Computed values

[r²SCAN] Y3Pd3Ag2 (space group P63/mcm), (10-11) slab, 8.8 Å thin film: work function = 3.52 eV
[r²SCAN] TiTaCo4Pt2 (space group Pmm2), neutral Ti-on-Ta antisite, 32-atom cell, μi = μi(pure element) (remark: doubtful): formation energy = -0.81 eV
[r²SCAN+D3(BJ)] Cs2MoOCl5 (space group I4mm), (100) slab, 3.6 Å thin film: largest spin moment on one atom = 0.467 μB
[r²SCAN] SrMnPdAs2 (space group I-4m2): lowest optical phonon at the zone centre (negative if imaginary) = 61.46 cm⁻¹
[HSE] La2Pt4Al3Si (space group P-4m2), Pt-site Ni (site 1 of 3), 1/16 substitution: substitution energy = 1.59 eV
[r²SCAN+D3(BJ)] Au2Ag (space group Cmcm), (100) slab, 4.1 Å thin film (remark: doubtful): density of states within about 0.2 eV of the Fermi level = 0.273 states/eV per atom
[vdW-DF2] ZrTi2N2O3 (space group C2/m), C substituting for N (next to 4 Ti), 1 in 12: net spin moment of the cell = 0.999 μB, largest spin moment on one atom = 0.297 μB
[GGA-PBEsol] HfCoSi (space group Pnma), (010) slab, 9.5 Å thin film: work function = 4.47 eV
[optB86b-vdW] Ta2Mn3Ge (space group R-3m), Hf substituting for Ta, 1 in 8: density of states within about 0.4 eV of the Fermi level = 1.003 states/eV per atom, spin polarisation near the Fermi level = 41.19 %, net spin moment of the cell = 11.66 μB, largest spin moment on one atom = 1.166 μB
[r²SCAN+rVV10] cabriite (Pd2CuSn), neutral interstitial H atom, 32-atom host supercell: density of states within about 0.4 eV of the Fermi level = 0.423 states/eV per atom
[HSE] CrTi3C3N (space group Cm), neutral C vacancy (site 1 of 3), 32-atom cell: density of states within about 0.4 eV of the Fermi level = 0.160 states/eV per atom, net spin moment of the cell = 0.047 μB, largest spin moment on one atom = 2.289 μB
[MACE-MPA-0 (machine-learned potential)] FeAsO4 (space group Pmn21) (remark: not the ground state; without LO-TO splitting): highest zone-center phonon frequency = 831 cm⁻¹